First-principles data

formula; symmetry; case; functional; remark; maximum zone-center phonon frequency (no LO-TO splitting) [cm-1]
NiFePt2Ca4N2; I4/mmm; (001)-plane biaxial strain: +1.6%; r2SCAN meta-GGA; without LO-TO splitting; 850